(NF4)(BrF4) (I-4) | BSE on r²SCAN | linear dichroism in N K-edge XAS: 0.310 Mb | Bethe-Salpeter exciton binding energy Eb of the first N 1s absorption peak: 8.0 eV
triclinic CNOF5 (P1, No. 1) | BSE on r²SCAN | linear dichroism in N K-edge XAS: 24.249 Mb | Bethe-Salpeter exciton binding energy Eb of the first N 1s absorption peak: 10 eV